Q: What does r2SCAN+rVV10 give for CuAgBi2O4 (C2/m)?
A: The ΔH_mix relative to CuBiO2 (C2/m) and AgBiO2 (C2/m) is -5.691 meV atom⁻¹.